DFT results

| formula | space group | case | method | result |
|---|---|---|---|---|
| A15 Mo3Ge | - | Al-on-Ge substitution (AlGe), x_Al = 25% | DFT (r2SCAN) | length of lattice vector a 4.942 Å; mean dopant-site bond length (CN = 12) 2.765 Å; volume change per atom 0.118 % |
| δ-WC | - | Nb-on-W substitution (NbW), 1 out of 18 | DFT (r2SCAN) | length of lattice vector a 2.919 Å; c-axis lattice parameter 2.840 Å; mean dopant-site bond length (CN = 6) 2.237 Å; volume change per atom 0.564 % |
| Mg6SSe5 | C2/m | (010) surface, 17.2 Å film | HSEsol | electron affinity 3.5 eV |
| Mn3Sb | - | slab cut parallel to the (111) plane, ca. 9 Å thick, outermost manganese exchanged for iron | DFT (PBEsol) | density of states N(E) averaged over approximately E_F ± 0.2 eV 0.722 states/eV per atom; electron spin polarization in an energy window around E_F 1.79 %; largest local spin magnetic moment μ_spin 2.330 μ_B |
| SrMg5Te6 | C2/m | - | PET-OMAD-S+D3(BJ) (machine-learned potential) | formation energy per atom -1.0 eV per atom |
| Ag3MnF7 | Cm | (010) slab, 3.5 Å slab | DFT (PBEsol) | average nearest-neighbor distance 1.948 Å; separation of the film's two opposite outermost atomic planes 2.707 Å; shortest interatomic contact 1.730 Å |
| Nb4SnSe8 | F-43m | (001) slab, 10.5 Å slab | DFT (r2SCAN) | E_vac − E_VBM 4.8 eV |
| VMoAs4 | Cm | (010) surface, 8.2 Å film | DFT (r2SCAN) | surface energy per unit area 1.5 J m⁻² |